Calculated properties

Calculations on Ca5As4P4 in C2/m with HSE06 yield a theoretical E_gap of 1.70 eV.